Computed values

crystal & space group & theory & remark & highest Γ-point phonon frequency [cm-1] \\
\hline
LiBe$_{2}$F$_{5}$ & #15 & r2SCAN+rVV10 & without LO-TO splitting & 968 \\
Na$_{2}$TiTeO$_{6}$ & #146 & HSE06 & without LO-TO splitting & 722 \\
CsIBr$_{2}$ & #166 & r2SCAN & without LO-TO splitting & 163 \\
Na$_{3}$Li$_{5}$Si$_{2}$O$_{8}$ & #80 & r2SCAN & without LO-TO splitting & 988 \\
quartz-type BAsO4 & P3121 & r2SCAN & without LO-TO splitting & 1115 \\
HfTi$_{2}$S$_{6}$ & #11 & r2SCAN & without LO-TO splitting & 372 \\
LiTlCl$_{4}$ & #82 & r2SCAN+rVV10 & without LO-TO splitting & 358 \\
Li$_{2}$SrNb$_{2}$O$_{7}$ & #63 & HSE06 & without LO-TO splitting & 906 \\
ScPO$_{4}$ & #63 & r2SCAN & without LO-TO splitting & 1172 \\
LiSc(CN$_{2}$)$_{2}$ & #12 & HSE06 & without LO-TO splitting & 2122 \\
CuPSe & #36 & r2SCAN & without LO-TO splitting & 453 \\
LiSbF6 & R-3 & r2SCAN & without LO-TO splitting & 644 \\